DFT results

gas-phase dissociative ionization e⁻ + RhCp(CO)(SMe2) → RhCp(SMe2) + CO⁺ + 2 e⁻ by ωB97M-V//ωB97X-D3(BJ) (remark: not checked against measurements; a ground state's spin is unsure) => thermochemical threshold at 0 K 16.35 eV
4H-SiC [P63mc], Fe on Si's site, 4H polytype, charge +1, spin 3/2, on the hexagonal site of Si, about C3v symmetry by DD-PBE0 on HSE06 geometries (remark: the ground state is unsure) => combined contribution of all carbon atoms to the net spin magnetisation -0.22 electrons, combined contribution of all iron atoms to the net spin magnetisation 3.01 electrons, combined contribution of all silicon atoms to the net spin magnetisation 0.21 electrons
gaseous CuCp(SMe2), name: (cyclopentadienyl)(dimethyl sulfide)copper by r²SCAN-D4//ωB97X-D3(BJ) (remark: not checked against measurements) => adiabatic ionization energy 6.67 eV, EA_ad (anion is a loosely bound fragment complex) 0.27 eV
gaseous Si(nPr), name: propylsilicon by ωB97X-D3(BJ) => center-to-ligand Si-C separation 1.889 Å